First-principles data

[r²SCAN+rVV10] bare Ru(0001), bis(ethylcyclopentadienyl)ruthenium adsorbed on a full inhibitor layer of trichloro(propyl)silane (bound by Si(nPr)Cl3 → SiC3H7Cl* + 2 Cl*; 1.3 per nm²), 1.57 nm² cell: closest C···Ru contact, C of the molecule to Ru of the surface = 2.35 Å, precursor Ru height above the top non-hydrogen atom of the undisturbed layer = -1.5 Å, sum of the Bader net atomic charges over the adsorbed molecule = 0.05 e